Simulation summary

zinc in place of an titanium atom in amorphous Ti₃₅Al₁₅N₅₀, sample mean, one value per site by DFT-r2SCAN (remark: not checked against measurements; a learned potential made the glass; other atoms move most in some hops; only 2 sites gave a value; sites were chosen for an easy hop of the host's atom) → barrier to hop into a neighbouring Ti vacancy 0.57 eV